{"formula": "reaction Ga(NCO)3(g) + e⁻ → Ga(NCO)2(g) + NCO⁻(g)", "xc": "r2SCAN-D4//ωB97X-D3(BJ)", "remark": "not checked against measurements", "thermochemical reaction threshold ΔE(0 K) [eV]": 0.66}
{"formula": "a-SiOCN (11 at.% H, Si40O40N18C10H14 supercell)", "case": "reaction Si-O + H2O → Si-OH + H-O of one molecule with one Si-O bond, one bond chosen for a low TS, 1.68 Å long, coordination 2 O + 2 C at the attacked Si and 2 Si at the leaving O, angle at that O 133°", "xc": "r2SCAN on r2SCAN+rVV10 geometries", "remark": "the same calculation in r2SCAN+rVV10 missed its lab check on reaction energies; the glass is a bond-switching model; the attacked bond doesn't fully break", "Δ_rE relative to the infinitely separated molecule and glass, negative if exoergic [eV]": 0.42}
{"formula": "one Kr atom on free-standing monolayer h-BN with a ten-atom hole (two fused rings) whose 8 rim atoms each carry one H", "case": "the relaxed defect's two sides differ, and one is called the upper", "xc": "rev-vdW-DF2 on r2SCAN+rVV10 geometries", "remark": "r2SCAN+rVV10 missed its lab check on the few such cases measured", "adsorption energy (in its physisorption well on the upper side, negative if bound) [eV]": -0.122, "adsorption energy (in its physisorption well on the way out below, negative if bound) [eV]": -0.140}
{"formula": "monoclinic hafnia", "sg": "P21/c, monoclinic", "case": "Si–N complex (Si_Hf–N_i), charge +1, atom: O with 1 N at 1.42 Å and 2 Hf at 2.11 to 2.26 Å, 1.4 Å from the defect", "xc": "DFT-r2SCAN", "O Bader charge q (ground state) [e]": -0.88, "defect-induced change in the Bader charge on oxygen [e]": 0.41}